Calculated properties

## calcite-type magnesium carbonate
diffusion Monte Carlo on cohesion (with LDA's fixed nodes) results
atomisation energy per atom calculated with diffusion QMC: 5.72 eV/atom
expt.: cohesive energy = 2707.7 kJ/mol, or 5.6127 eV per atom (298 K)

## Cs3SiTe3 (space group C2/m)
diffusion Monte Carlo on cohesion (with LDA's fixed nodes) results
atomisation energy per atom calculated with diffusion QMC: 3.06 eV/atom